First-principles data

WMoS3Se, 2D sheet, +2% in-plane uniaxial strain perpendicular to the shortest lattice vector
functional: WC
remark: doubtful
conduction band minimum below the vacuum level: 4.35 eV

InSe, 2D sheet
functional: GGA-PBEsol
conduction band minimum below the vacuum level: 4.37 eV

ScSbSe3, 2D sheet, in-plane ε_xx = ε_yy = -0.8%
functional: GGA-PBEsol
remark: doubtful
conduction band minimum below the vacuum level: 5.03 eV

PbFI, 2D sheet
functional: DFT-LDA
conduction band minimum below the vacuum level: 4.53 eV

SnZnSe2, 2D sheet
functional: HSE06@PBE
remark: doubtful
conduction band minimum below the vacuum level: 3.84 eV

Ge2SeTe, 2D sheet
functional: HSE
remark: doubtful
conduction band minimum below the vacuum level: 3.32 eV

Cs2O, 2D sheet
functional: r²SCAN
conduction band minimum below the vacuum level: 0.78 eV

AlB3N2P2, sheet
functional: GGA-PBEsol
conduction band minimum below the vacuum level: 3.75 eV

BiOI, 2D sheet
functional: HSE06@PBE
conduction band minimum below the vacuum level: 4.54 eV

Sn2SeTe, sheet, +1% biaxial strain in its plane
functional: DFT-LDA
conduction band minimum below the vacuum level: 3.75 eV

SnS2, sheet
functional: HSE
conduction band minimum below the vacuum level: 4.95 eV

CrOCl, 2D sheet
functional: PBEsol+U
conduction band minimum below the vacuum level: 5.11 eV

GeBiSbTe4, sheet, +1.2% biaxial strain in its plane
functional: DFT-LDA
remark: doubtful
conduction band minimum below the vacuum level: 5.28 eV

ZrSe3, sheet, +4.8% biaxial strain in its plane
functional: DFT-LDA
conduction band minimum below the vacuum level: 5.01 eV

Mo2S2SeTe, 2D sheet, in-plane ε_xx = ε_yy = +0.8%
functional: MGGAC
remark: doubtful
conduction band minimum below the vacuum level: 4.75 eV

SnSeTe, sheet, +2% biaxial strain in its plane
functional: HSE
conduction band minimum below the vacuum level: 5.56 eV

ScSb3Se4Te2, 2D sheet, +2% in-plane uniaxial strain perpendicular to the shortest lattice vector
functional: GGA-PBEsol
remark: doubtful
conduction band minimum below the vacuum level: 4.85 eV

Sn3S4Se2, 2D sheet, in-plane ε_xx = ε_yy = +0.75%
functional: PBEsol+D3
conduction band minimum below the vacuum level: 5.16 eV

CdI2, 2D sheet
functional: MS2
conduction band minimum below the vacuum level: 3.76 eV

SnGeS3, 2D sheet, in-plane ε_xx = ε_yy = +2%
functional: r²SCAN
conduction band minimum below the vacuum level: 3.71 eV

NbSe2Cl2, 2D sheet, -2% in-plane uniaxial strain perpendicular to the shortest lattice vector
functional: r²SCAN
conduction band minimum below the vacuum level: 4.08 eV

HfZrTi2Se8, 2D sheet, +0.5% in-plane uniaxial strain perpendicular to the shortest lattice vector
functional: TASK
conduction band minimum below the vacuum level: 5.20 eV

MgCl2, 2D sheet, in-plane ε_xx = ε_yy = -0.5%
functional: r²SCAN
conduction band minimum below the vacuum level: 1.53 eV